We ran DFT-r2SCAN on polar Pca2₁ HfO2 with cation-site fractions of 6.25% La and 6.25% Ta ((001) film, equibiaxial strain +2%, one SQS realization, cell contents Hf28La2Ta2O64) (remark: not checked against measurements) and found that its one third of the trace of the static dielectric tensor at fixed strain is 28.1, its ε⊥ (static, normal to the film plane, fixed strain) is 28.8, its mean optical dielectric constant is 4.72, its static k value along the long a-axis at fixed strain is 21.5, its κ along b (static, fixed strain) is 34.0 and its static dielectric constant parallel to the polarization axis c at constant strain is 28.8.